| crystal | case | theory | remark | result |
|---|---|---|---|---|
| bare TiN(100) | surface Ti atom (bonded to 5 N, and to O of the adsorbate; 0.1 Å below the adsorbate-free surface's top heavy atom) beside intact adsorbed HCOOH, coverage 0.86 per nm² | r2SCAN ΔSCF on r2SCAN+rVV10 geometries | its lab check passed, but had no case like this; at best metastable, as a reacted form is lower | Ti 2p3/2 BE shift from the substrate signal 0.19 eV; initial-state contribution to the substrate-referenced titanium 2p3/2 binding-energy shift 0.30 eV; Ti 2p3/2 XPS shift due to final-state effects, measured from the substrate's own peak -0.11 eV |
| TiSi₂(001) (Strukturbericht C54, clean surface) | surface Ti atom (bonded to 8 Si, and to F of the adsorbate; level with the adsorbate-free surface's top heavy atom) beside intact adsorbed hexafluoroacetylacetone (enol), at a coverage of 0.64/nm² | PBEsol ΔSCF on r2SCAN+rVV10 geometries | its lab check passed, but had no case like this; the thin slab distorts; the surface is metastable, as it has a lower form | Ti 2p3/2 BE shift from the substrate signal 0.50 eV |
| hydroxylated anatase TiO₂ (001) facet with 4.7 singly coordinated OH groups per nm² | Ti atom (in C4H12N2Ti; bonded to 2 N, and to 3 O of the surface) of the adsorbed product of the step O-H* + O-Ti(NMe2)3* → (O)2Ti(NMe2)2* + HNMe2 (earlier: Ti(NMe2)4 binds at O-H and loses NMe2 as HNMe2), at a coverage of 0.78/nm² | HSE06 ΔSCF on r2SCAN+rVV10 geometries | its lab check passed, but had no case like this; the real surface's full reconstruction is left out; the product may have lower forms; less sure for a transition metal in a compound | Ti 2p3/2 BE shift from the substrate signal -1.41 eV |